First-principles data

With DFT (r2SCAN), we obtain for Ti3Fe2In (P4/mmm, tetragonal) a d ln μ/d ln V of the magnetic moment μ of 2.20 and a bulk modulus of elasticity of 113 GPa.